DFT results

The Si_{P} defect in zinc-blende AlP was studied in r²SCAN with HSE06 band edges, where its transition level above valence band (0/-1) equals 0.93 eV and its transition level below conduction band (0/-1) equals 1.36 eV. Within HSE06, the V_{O} defect in W2ZrO8 in P2_13 (Wyck. 4a, frac. coords. 0.48 0.48 0.48) (remark: further charges may be stable) is found to have a transition level above valence band (+2/+1) of 3.77 eV, a transition level below conduction band (+2/+1) of 1.42 eV, a transition level above valence band (+1/0) of 4.22 eV and a transition level below conduction band (+1/0) of 0.96 eV. Within DD-RSH-CAM, Li on Zn's site in YZnPO in R-3m is found to have a transition level above valence band (0/-1) of 0.02 eV and a transition level below conduction band (0/-1) of 2.26 eV. The Se_{i} defect in ZnHgSe2 in I-42d was studied in HSE06, where its transition level above valence band (+2/+1) equals 0.40 eV, its transition level below conduction band (+2/+1) equals 0.60 eV, its transition level above valence band (+1/0) equals 0.43 eV and its transition level below conduction band (+1/0) equals 0.57 eV.